[GGA-PBE] rock salt lanthanum arsenide: ΔH_f = -1.6 eV per atom; vs expt.: formation enthalpy = -73 kcal/mol (NaCl structure)
[WC] W4Mo, (100) film, about 13 Å thick ({211} on the underlying cubic axes): density of states N(E) averaged over approximately E_F ± 0.2 eV = 0.726 states/eV per atom